Simulation summary

According to DFT (r2SCAN), hexagonal In₂PbC in P6₃/mmc, no. 194 has a density of states within about 0.2 eV of the Fermi energy of 0.270 states/eV per atom.
At the HSE06+BSE level, rhombohedral KBa₂O₆I in R-3, no. 148 (ε_[11-20] = +1.6%, uniaxial) shows a real part of the complex refractive index at 589 nm with excitonic effects of 1.928.
According to SOGGA11, tetragonal Ca₅Bi₂O₂ in P4/mmm, no. 123 (under biaxial strain of +1.2% in the (001) plane) has an atomic volume of 26 Å³ per atom.
According to DFT-PBEsol, triclinic Sn₂SSeTe₂ in P1, no. 1 has a me* of 0.10 m_0.
According to hybrid DFT (HSE06), hexagonal V₂MoZrN₄ in P-6m2, no. 187 has an atomic volume of 10 Å³ per atom.
At the DFT-PBEsol level, rhombohedral Hf₂Mn₃Ir in R-3m, no. 166 (120-degree spin ordering) shows a unit-cell edge length a of 4.845 Å, a unit cell dimension c of 12.72 Å, a ρ of 13.76 g/cm³ and an avg. NN distance rNN of 2.587 Å.
At the PET-OMAD-S (machine-learned potential) level, CaZnSi in P63/mmc (-1.5% biaxial strain in the (0001) plane) shows an atomic volume of 20 Å³ per atom.
At the hybrid DFT (HSE06) level, trigonal MgPb₃Sn₂Se₆ in P3m1, no. 156 (ε_[11-20] = -2%, uniaxial) (remark: doubtful: the gap is so narrow that the bands may be crossed or inverted) shows a calculated direct band gap of 0.370 eV.